We ran r2SCAN on BiO4Tl (space group Fdd2) and found that its D_calc is 9.31 g/cm³, its cohesion energy is 3.43 eV atom⁻¹ and its total DOS at the Fermi energy is 0.15 per eV per atom.

We ran r2SCAN on Al4Cu2Fe3Zn (space group Pmmm) and found that its shear modulus is 67 GPa and its E is 165 GPa.

We ran r2SCAN on the (111) BaMn4N3 surface (space group P4/mmm) (remark: perhaps lowered by a distortion) and found that its specific surface energy is 0.5 J/m2.

When GeIrO4 (space group P21/c) is calculated with HSE06, the heat of formation is -1.2 eV atom⁻¹.